Computed values

formula	space group	system	functional	result
Chevrel phase LuMo₆S₈	-	-	r²SCAN	imaginary dielectric function ε2 (interband only) at 0.5 eV 7.8; imaginary dielectric function ε2 (interband only) at 0.75 eV 3.1; imaginary dielectric function ε2 (interband only) at 1 eV 2.0; imaginary dielectric function ε2 (interband only) at 1.25 eV 1.7; imaginary dielectric function ε2 (interband only) at 1.5 eV 3.8; imaginary dielectric function ε2 (interband only) at 2 eV 15
HfNb₂Te₂	I4/mmm, tetragonal	-	r²SCAN+rVV10	Hf 5d projected DOS at the Fermi level (states/eV per Hf atom) 0.47; Nb 4d projected DOS at the Fermi level (states/eV per Nb atom) 1.00; Te 5s projected DOS at the Fermi level (states/eV per Te atom) 0.026; Te 5p projected DOS at the Fermi level (states/eV per Te atom) 0.16
Sc₃Fe₂Sn₄	C2/m, monoclinic	-	r²SCAN	worst-axis ρ0λ 64.2 ×10⁻¹⁶ Ω m²
Cu₂MgRh₄S₈	R-3m, rhombohedral	-	r²SCAN	hole effective mass in the ab plane 1.5 m_0; c-axis hole effective mass 6.4 m_0
BaCaSnCl₆	P-31c, trigonal	tin-119 Mössbauer spectra	r²SCAN+rVV10	isomer shift at Sn nuclei (CaSnO₃ or SnO₂ standard) 4.40 mm/s; tin quadrupole splitting Δ -0.13 mm/s; principal component of the electric field gradient at the tin site 1.52 ×10²¹ V/m²; quadrupole asymmetry parameter for tin 0.00
SiPN₃	Cc, monoclinic	-	r²SCAN	rate of change of the band gap with pressure 59.7 meV/GPa; calculated bandgap volume deformation potential αV -8.59 eV; bulk modulus 144 GPa
Na3Y2USe6	C2/m	-	r²SCAN+rVV10	effective mass of electrons 0.45 m_0
Ca₃Ir₃Zn	Cmcm, orthorhombic	-	r²SCAN	principal component of the electric field gradient at the zinc site 9.88 ×10²¹ V/m²; quadrupole asymmetry parameter for zinc 0.94; magnitude of e²qQ/h at the Zn site 29.2 MHz; highest nuclear quadrupole resonance frequency of zinc 7.79 MHz